Simulation summary

tetragonal Ba-Pd-In-Sn compound Ba2Pd4In3Sn (#115) | r2SCAN | theoretical E_gap with SO coupling 0.00 eV
tetragonal Ca-Sc-Ga compound CaSc2Ga9 (#123) | r2SCAN | Sc NQCC (absolute value) 3.64 MHz | frequency of the uppermost Sc NQR line 0.779 MHz
tetragonal Li3CuI4 (lithium copper iodide) (#121) | HSE06 | theoretical band gap 4.41 eV
tetragonal Ta-Mo compound Ta4Mo (#87) | r2SCAN | resistivity–mean free path product along the worst axis 8.81 ×10⁻¹⁶ Ω m²
tetragonal Ca-Ir-Pt-Al compound CaIrPtAl2 (#129) | r2SCAN | imaginary part of the interband dielectric function at 3 eV 8.3 | imaginary part of the interband dielectric function at 5 eV 5.5
PdZr2Te4 (C2/m) | r2SCAN+rVV10 | distance between the nearest palladium and tellurium atoms 2.81 Å | distance between the nearest zirconium and tellurium atoms 2.89 Å
TaMn3 (P3m1) | r2SCAN | volume 14.0 Å^3/atom
Y4BiTe2Se (P2/m) | r2SCAN+rVV10 | DOS-weighted average of E − EF over occupied Te 5s states -12.75 eV | number of 5p electrons per tellurium atom in filled states 4.6 | DOS-weighted average of E − EF over occupied Te 5p states -4.40 eV | number of 4p electrons per selenium atom in filled states 4.6 | DOS-weighted average of E − EF over occupied Se 4p states -5.28 eV